Formula & Symmetry & System & Method & Remark & Result \\
\hline
SiSTe & P-1, #2 & Pb$_{\mathrm{Si}}$, 1 in 12 & vdW-DF-cx & - & calculated widest gap near the Fermi level 1.065 eV; calculated gap between filled and empty levels 1.065 eV \\
Ni$_{2}$La$_{3}$Ge$_{2}$ & Immm, #71 & (1 0 0)-oriented surface, 8.5 Å film & HSE06 hybrid DFT & - & density of states within about 0.2 eV of the Fermi level 0.594 states/eV per atom \\
CrTi3C2N2 & P4mm & neutral Cr vacancy, 32-atom cell, from the pure elements & r2SCAN meta-GGA & - & defect formation energy 2.77 eV \\
AlCoV$_{2}$ & I4/mmm, #139 & neutral Vac$_{\mathrm{V}}$ (next to 5 Al, 4 Co and 5 V), 32-atom cell & DFT (PBEsol) & doubtful & net spin moment of the cell 2.662 μB \\
NiCo$_{3}$Mn$_{4}$ & I4/mmm, #139 & (1 0 0)-oriented surface, 4.0 Å film & r²SCAN+rVV10 & - & net moment 2.71 μB/atom \\
Al$_{2}$Pt$_{2}$Ba & P4/nmm, #129 & neutral Pt$_{\mathrm{i}}$, 30-atom cell, from the pure elements & optB88-vdW & doubtful: it includes the strain energy of another functional's geometry & defect formation energy 1.02 eV \\
NbTa$_{2}$Ge$_{2}$ & P4/mbm, #127 & (1 0 0)-oriented surface, 3.4 Å film & DFT (PBEsol) & - & density of states within about 0.2 eV of the Fermi level 1.064 states/eV per atom \\
Ge3Sb2Se3Te3 & P1 & neutral Ge vacancy (site 2 of 3), 33-atom cell, from the pure elements & r²SCAN+rVV10 & doubtful: it includes the strain energy of another functional's geometry & defect formation energy 0.99 eV \\
PtRhRu$_{2}$ & P4mm, #99 & (1 1 0)-oriented surface, 7.6 Å film & r²SCAN+rVV10 & doubtful: it includes the strain energy of another functional's geometry & surface energy 3.12 J/m2 \\
Ni$_{2}$Al$_{2}$Co$_{2}$TaTi & Cm, #8 & - & MACE-MPA-0 (machine-learned potential) & doubtful: the cell and its end members may not have kept one structure & energy of mixing from TiTaCo2Al4 and TiTaCo2Ni4 in the Pmm2 structure -7.293 meV/atom \\
TiNi3Zn2 & P-3m1 & Ag substituting for Zn (site 1 of 3), 1 in 12 & r2SCAN meta-GGA & - & lattice constant a 4.099 Å; lattice constant c 10.03 Å; mean distance from the doped site to its 8 nearest neighbours 2.619 Å; change in volume per atom 0.926 % \\
ordered PtS$_{0.25}$SeTe$_{0.75}$ & P1, #1 & Bi$_{\mathrm{Se}}$ (site 4 of 4), 1 in 8 & HSE06 hybrid DFT & doubtful: it includes the strain energy of another functional's geometry & substitution energy 0.22 eV \\
wolframite-type FeMoO4 & P2/c & - & DFT (PBEsol) & - & calculated band gap 0.00 eV \\
Ni$_{2}$Hf$_{3}$Si$_{4}$ & C2/m, #12 & Al$_{\mathrm{Si}}$ (3-fold site), 1 in 12 & DFT (PBEsol) & - & density of states within about 0.4 eV of the Fermi level 0.388 states/eV per atom \\
MoTiV$_{2}$O$_{8}$ & Immm, #71 & N$_{\mathrm{O}}$ (next to 1 Mo, 1 Ti and 1 V), 1 in 24 & r2SCAN meta-GGA & - & density of states within about 0.4 eV of the Fermi level 0.320 states/eV per atom; spin polarisation near the Fermi level 97.13 %; net spin moment of the cell 11 μB; largest spin moment on one atom 1.345 μB \\
TlLaI & P-3m1, #164 & - & r²SCAN+rVV10+SOC & doubtful: it includes the strain energy of another functional's geometry & energy of formation -1.28 eV/atom \\